N12 run on Cd3S2Se (space group R3m) finished: bulk modulus = 55 GPa
DFT-HSE06 run on intermetallic Ti2IrAl5 (space group C2/m) finished: lowest optical phonon at the zone centre (negative if imaginary) = -49.00 cm⁻¹
DFT (LDA) run on barium chromium fluoride BaCrF6 (space group Fm-3m), on the lattice of SrCrF6 finished: density of states within about 0.2 eV of the Fermi level = 0.958 states/eV per atom, spin polarisation near the Fermi level = 100 %, largest spin moment on one atom = 1.821 μB
optB86b-vdW run on Pt4Al5In (space group Cm) finished: density of states within about 0.2 eV of the Fermi level = 0.180 states/eV per atom
DFT-HSE06 run on Ba4Pt (space group Pm-3m) finished: lowest optical phonon at the zone centre (negative if imaginary) = 43.73 cm⁻¹
PBEsol+D3(BJ)-ATM run on body-centered cubic argon finished: calculated band gap = 8.6 eV; vs measured: Ar (fcc, Fm-3m): band gap = 14.15 eV
DFT-r2SCAN run on CaBaAsH (space group P63mc) finished: density = 3.700 g/cm³, mean distance to the nearest neighbour = 2.576 Å, lattice constant a = 4.858 Å, lattice constant c = 11.12 Å, mean distance from the As site to its 3 nearest neighbours = 2.886 Å
vdW-DF2 run on CsSbTe2 (space group R3m) finished: lowest optical phonon at the zone centre (negative if imaginary) = 41.06 cm⁻¹
HISS run on COTe (space group R3m), at 2 GPa finished: calculated smallest direct gap = 3.858 eV, hole mass (harmonic mean over directions) = 1.050 m_e
DFT-HSE06 run on HfIn2SiO7 (space group Cm), +1.6% uniaxial strain along [001], other dimensions held finished: calculated smallest direct gap = 4.434 eV, energy relative to the unstrained cell = 1.511 meV/atom, uniaxial stress, positive in tension = 2.682 GPa
rVV10 run on C5FeSe5 (space group C2/c) finished: mean electron effective mass = 2.78 m_e
rVV10 run on Na2PbSiSe4 (space group I-42m) finished: calculated smallest direct gap = 1.933 eV